{"compound": "CaScMg4", "space_group": "C2/m", "method": "r2SCAN meta-GGA", "calculated band gap [eV]": 0.00}
{"compound": "Rb2CuAuF8", "space_group": "Immm", "method": "r2SCAN with spin–orbit coupling", "spin-orbit-induced spin splitting in the valence band [meV]": 0.00, "α (VB spin splitting) [eV Å]": 0.00, "spin splitting of the conduction band [meV]": 0.00, "spin-splitting coefficient α for conduction electrons [eV Å]": 0.00}
{"compound": "CrPd5S", "space_group": "P4/mmm", "method": "r2SCAN meta-GGA", "elastic tensor component C11 [GPa]": 206, "elastic tensor component C12 [GPa]": 146, "elastic tensor component C13 [GPa]": 123, "elastic tensor component C33 [GPa]": 218, "elastic tensor component C44 [GPa]": 45.2, "elastic tensor component C66 [GPa]": 76.0}
{"compound": "Ni3Te2", "space_group": "Ibam", "method": "r2SCAN meta-GGA", "unscreened free-electron (Drude) plasma energy [eV]": 4.13, "smallest principal Drude plasma energy ħω_p [eV]": 3.34, "ħω of the lowest plasmon [eV]": 17.98, "plasmonic quality factor −ε_1/ε_2 at 633 nm": 0.36, "solar absorptance of an opaque sample [%]": 39, "daylight transmission at 10 nm thickness [%]": 32}